Calculated properties

| Formula | Functional | Remark | Result |
|---|---|---|---|
| loss of one Cl atom from adsorbed TiCl₄ to the N/Ti-terminated TiN(100) surface, leaving TiCl₃* and Cl* | rev-vdW-DF2 | - | length of the breaking Ti-Cl bond in the transition state 3.87 Å; magnitude of the imaginary vibrational wavenumber at the saddle point, slab kept rigid 52 cm⁻¹; net QTAIM charge on the adsorbate in the transition state -0.98 e; ΔZPE‡ (forward) -0.02 eV |
| elementary step Al(CH₃)₂Cl* + Ti(CH₃)Cl₃* → Al(CH₃)₂Cl₂* + Ti(CH₃)Cl₂* on the Al-terminated (110) surface of γ-TiAl | rev-vdW-DF2 | the saddle is only one stage's, and another may be higher; DFT didn't follow the whole path | length of the breaking Ti-Cl bond in the transition state 3.28 Å; TS Al···Cl distance (bond formation) 2.34 Å; magnitude of the imaginary vibrational wavenumber at the saddle point, slab kept rigid 45 cm⁻¹; net QTAIM charge on the adsorbate in the transition state -1.89 e; ΔZPE‡ (forward) -0.01 eV |
| TiCl_ads + H_ads -> Ti_ads + HCl_ads on Al₃Ti(110) (Al-terminated) | rev-vdW-DF2 | - | length of the breaking Ti-Cl bond in the transition state 4.08 Å; TS Cl···H distance (bond formation) 1.33 Å; magnitude of the imaginary vibrational wavenumber at the saddle point, slab kept rigid 22 cm⁻¹; net QTAIM charge on the adsorbate in the transition state 0.41 e; ΔZPE‡ (forward) -0.02 eV |
| reaction TiCl₄* + SiH₃* → TiCl₃* + SiH₃Cl* on the Si-terminated C54-TiSi₂(111) surface | rev-vdW-DF2 | further bonds break past the saddle | length of the breaking Ti-Cl bond in the transition state 3.21 Å; TS Cl···Si distance (bond formation) 2.82 Å; magnitude of the imaginary vibrational wavenumber at the saddle point, slab kept rigid 64 cm⁻¹; net QTAIM charge on the adsorbate in the transition state -1.31 e; ΔZPE‡ (forward) -0.02 eV |